Simulation summary

hybrid DFT (HSE06) run on Cs3RbBr4 (Im-3m) finished: computed largest eigenvalue gap in the neighborhood of the Fermi level = 5.305 eV, computed energy of the lowest unoccupied state relative to the highest occupied state = 5.305 eV